DFT results

purple plague (AuAl₂) (Fm3̄m, cubic), self-supporting film (orientation (111), thickness 0.69 nm), 6 atomic layers, both faces Al-terminated and cut 0.87 Å above the next Au layer, 300 K, current along [10-1] / r2SCAN (remark: not checked against measurements) / width-normalized ballistic conductance: 7.56 G₀/nm / Sharvin conductance per unit area: 0.845 ×10¹⁵ S/m² / ballistic conductance per unit area relative to bulk: 1.19 / conductivity relative to bulk at the same constant relaxation time: 0.776
tantalum nitride (TaN) (Fm3̄m, cubic), self-supporting film (orientation (100), thickness 3.08 nm), 14 atomic layers, 300 K, current along [011] / RPBE on rescaled r2SCAN geometries (remark: not checked against measurements; partly reconstructed from the ideal cut) / width-normalized ballistic conductance: 59.2 G₀/nm / Sharvin conductance per unit area: 1.48 ×10¹⁵ S/m² / ballistic conductance per unit area relative to bulk: 0.914 / conductivity relative to bulk at the same constant relaxation time: 0.765
CuAl2 (I4/mcm), free-standing 3.11 nm thick (110) film, 29 atomic layers, both faces Al-terminated and cut 1.35 Å above the next Al layer, with 4.9 F atoms/nm² adsorbed in an ordered layer on the top face, 300 K, current along [1-1-1] / PBEsol on rescaled r2SCAN geometries (remark: not checked against measurements) / width-normalized ballistic conductance: 27.9 G₀/nm / Sharvin conductance per unit area: 0.694 ×10¹⁵ S/m² / ballistic conductance per unit area relative to bulk: 0.706 / conductivity relative to bulk at the same constant relaxation time: 0.561 / fraction of the adsorbate-free film's ballistic conductance along the same lattice direction: 0.848
triniobium aluminide (Nb₃Al) (Pm3̄n, cubic), self-supporting film (orientation (100), thickness 1.76 nm), 13 atomic layers, both faces Al/Nb-terminated, 300 K, current along the less conductive in-plane <100> axis / r2SCAN (remark: not checked against measurements; magnetic here, unlike the bulk, perhaps spuriously; functionals differ widely on its moments) / width-normalized ballistic conductance: 8.96 G₀/nm / Sharvin conductance per unit area: 0.395 ×10¹⁵ S/m² / ballistic conductance per unit area relative to bulk: 0.410 / conductivity relative to bulk at the same constant relaxation time: 0.246 / relative contribution of the higher-conductance spin channel to the ballistic conductance: 50 %
hafnium disilicide (HfSi₂) (Cmcm, orthorhombic), self-supporting film (orientation (001), thickness 0.55 nm), 3 atomic layers, 300 K, current along [1-10] / r2SCAN (remark: not checked against measurements) / width-normalized ballistic conductance: 4.03 G₀/nm / Sharvin conductance per unit area: 0.572 ×10¹⁵ S/m² / ballistic conductance per unit area relative to bulk: 2.35 / conductivity relative to bulk at the same constant relaxation time: 3.08
Re (P63/mmc), free-standing 1.19 nm thick (10-10) film, 10 atomic layers, both faces Re-terminated and cut 0.80 Å above the next layer, 300 K, current along [1-210] / RPBE on rescaled r2SCAN geometries (remark: not checked against measurements) / ballistic electrical conductance per unit width with a rigid -0.2 eV shift of the Fermi level: 18.7 G₀/nm / ballistic electrical conductance per unit width with a rigid -0.1 eV shift of the Fermi level: 18.7 G₀/nm / ballistic electrical conductance per unit width with a rigid +0.1 eV shift of the Fermi level: 16.5 G₀/nm / ballistic electrical conductance per unit width with a rigid +0.2 eV shift of the Fermi level: 16.8 G₀/nm
rhodium aluminide (RhAl) (Pm3̄m, cubic), self-supporting film (orientation (111), thickness 0.43 nm), 5 atomic layers, both faces Al-terminated, 300 K, current along [1-21] / RPBE on rescaled r2SCAN geometries (remark: not checked against measurements) / width-normalized ballistic conductance: 3.09 G₀/nm / Sharvin conductance per unit area: 0.549 ×10¹⁵ S/m² / ballistic conductance per unit area relative to bulk: 1.27 / conductivity relative to bulk at the same constant relaxation time: 0.818
TaP (I41md), free-standing 0.57 nm thick (001) film, 4 atomic layers, unlike faces with the top one Ta-terminated, with 9 O atoms/nm² adsorbed in an ordered layer on the top face, 300 K, current along the less conductive in-plane <100> axis / r2SCAN (remark: not checked against measurements) / ballistic electrical conductance per unit width with a rigid -0.2 eV shift of the Fermi level: 2.88 G₀/nm / ballistic electrical conductance per unit width with a rigid -0.1 eV shift of the Fermi level: 2.79 G₀/nm / ballistic electrical conductance per unit width with a rigid +0.1 eV shift of the Fermi level: 2.95 G₀/nm / ballistic electrical conductance per unit width with a rigid +0.2 eV shift of the Fermi level: 3.07 G₀/nm
nickel (Ni) (Fm3̄m, cubic), self-supporting film (orientation (110), thickness 0.73 nm), 6 atomic layers, 300 K, current along [001] / r2SCAN on rescaled PBEsol geometries (remark: not checked against measurements) / ballistic electrical conductance per unit width with a rigid -0.2 eV shift of the Fermi level: 11.4 G₀/nm / ballistic electrical conductance per unit width with a rigid -0.1 eV shift of the Fermi level: 13.2 G₀/nm / ballistic electrical conductance per unit width with a rigid +0.1 eV shift of the Fermi level: 12.5 G₀/nm / ballistic electrical conductance per unit width with a rigid +0.2 eV shift of the Fermi level: 12.3 G₀/nm
MoP (P-6m2), free-standing 1.13 nm thick (11-20) film, 7 atomic layers, with 5.6 Cl atoms/nm² adsorbed in an ordered layer on the top face, 300 K, current along [0001] / RPBE on rescaled r2SCAN geometries (remark: not checked against measurements; functionals differ widely on its moments; the adsorbed atoms are so close that they probably repel and overlap) / width-normalized ballistic conductance: 7.09 G₀/nm / Sharvin conductance per unit area: 0.482 ×10¹⁵ S/m² / ballistic conductance per unit area relative to bulk: 0.655 / conductivity relative to bulk at the same constant relaxation time: 0.329 / majority-spin ballistic conductance fraction G_maj/(G_maj + G_min): 48 %
Ni₂Al₃ (P3̄m1, trigonal), self-supporting film (orientation (101̄0), thickness 2.84 nm), 25 atomic layers, both faces Al-terminated, 300 K, current along [1-210] / RPBE on rescaled r2SCAN geometries (remark: not checked against measurements) / ballistic electrical conductance per unit width with a rigid -0.2 eV shift of the Fermi level: 20.2 G₀/nm / ballistic electrical conductance per unit width with a rigid -0.1 eV shift of the Fermi level: 18.8 G₀/nm / ballistic electrical conductance per unit width with a rigid +0.1 eV shift of the Fermi level: 19.8 G₀/nm / ballistic electrical conductance per unit width with a rigid +0.2 eV shift of the Fermi level: 20.6 G₀/nm
niobium arsenide (NbAs) (I4₁md, tetragonal), self-supporting film (orientation (112), thickness 1.81 nm), 16 atomic layers, unlike faces with the top one Nb-terminated, 300 K, current along [11-1] / RPBE on rescaled r2SCAN geometries (remark: not checked against measurements; functionals differ widely on its moments) / ballistic electrical conductance per unit width with a rigid -0.2 eV shift of the Fermi level: 2.53 G₀/nm / ballistic electrical conductance per unit width with a rigid -0.1 eV shift of the Fermi level: 2.44 G₀/nm / ballistic electrical conductance per unit width with a rigid +0.1 eV shift of the Fermi level: 3.10 G₀/nm / ballistic electrical conductance per unit width with a rigid +0.2 eV shift of the Fermi level: 3.80 G₀/nm
palladium monosilicide (PdSi) (Pnma, orthorhombic), self-supporting film (orientation (100), thickness 0.84 nm), 12 atomic layers, both faces Si-terminated and cut 0.97 Å above the next Pd layer, 300 K, current along [001] / PBEsol + non-self-consistent spin-orbit coupling on rescaled r2SCAN geometries (remark: not checked against measurements) / ballistic electrical conductance per unit width with a rigid -0.2 eV shift of the Fermi level: 3.62 G₀/nm / ballistic electrical conductance per unit width with a rigid -0.1 eV shift of the Fermi level: 3.23 G₀/nm / ballistic electrical conductance per unit width with a rigid +0.1 eV shift of the Fermi level: 3.47 G₀/nm / ballistic electrical conductance per unit width with a rigid +0.2 eV shift of the Fermi level: 4.25 G₀/nm